Computed values

MgCd2TeO6 (space group P21/c) | r2SCAN | energy above hull 0.0 meV/atom | cohesive energy 3.98 eV/atom | density 6.84 g/cm³ | formation energy with spin-orbit coupling -1.651 eV/atom
Ir7Ba2O18 (space group P-1) | r2SCAN | mean Bader basin volume (Ba) 22.1 Å³ | mean Bader basin volume (Ir) 11.8 Å³ | mean Bader basin volume (O) 11.2 Å³
Ga5Pd13 (space group C2/m) | r2SCAN | volume 14.7 Å³ per atom
K3IBr2 (space group P-3m1) | r²SCAN+rVV10 | computed band gap 4.33 eV